| compound | space group | functional | remark | result |
|---|---|---|---|---|
| tetragonal LaMnAgGe$_2$ | I$\bar{4}$m2, tetragonal | r2SCAN | metallic, and in good metals electrons carry most of the heat | K/μ 1.67; longitudinal elastic wave velocity (v$_l$) 4.60 km s⁻¹; v$_t$ 2.65 km s⁻¹; average acoustic velocity 2.94 km s⁻¹; characteristic Debye temperature Θ 321 K; lower limit of lattice thermal conductivity 0.74 W/m-K |
| monoclinic barium copper niobate | C2/m, monoclinic | r2SCAN | elastically unstable | stiffness matrix element C$_{46}$ 70.2 GPa |
| tetragonal Rb$_2$OsF$_6$ | I4/mmm, tetragonal | HSE06 | - | theoretical energy band gap 2.34 eV |
| CaLa2Ag6 | P6/mmm | r2SCAN | - | mean Ca Bader volume 15.2 Å³; mean La Bader volume 23.6 Å³; mean Ag Bader volume 26.2 Å³ |